Calculated properties

* InGaZnO₄ in the amorphous phase, Zn atom (bonded to 4 O; 2.67 Å from the defect) at interstitial H (charge +1; as a hydroxyl; nearest metals Zn at 2.3 Å, Zn at 2.6 Å, Zn at 2.6 Å, Zn at 2.7 Å and Ga at 2.8 Å): HSE06 on r2SCAN geometries (remark: such values missed their lab check; a learned potential made the glass) C_Q (e²qQ/h) of ⁶⁷Zn 29.5 MHz